First-principles data

r2SCAN+D3(BJ) run on Rb2Al3 [I4/mmm] (remark: doubtful: it includes the strain energy of another functional's geometry) finished: ΔHf = 0.0 eV per atom
rev-vdW-DF2 run on Hf2Pt4Se8Te3S [P1] finished: ΔHf = -0.6 eV per atom
r2SCAN+D4 run on Cd2ZnSSe2 [P3m1] finished: ΔHf = -0.8 eV per atom
r2SCAN run on CsTl2NbTe4 [I-42m] finished: ΔHf = -0.6 eV per atom
r2SCAN+rVV10 run on ZrTa2MoS8 [Pmm2] finished: ΔHf = -1.3 eV per atom
r2SCAN+SOC run on SrIr2SnSb [P4/nmm] (remark: doubtful: it includes the strain energy of another functional's geometry) finished: ΔHf = -0.5 eV per atom
PET-OMat-S (machine-learned potential) run on Hf4AuS8 [F-43m] finished: ΔHf = -1.4 eV per atom
PBEsol run on MoAlN2 [P3m1] finished: ΔHf = -0.7 eV per atom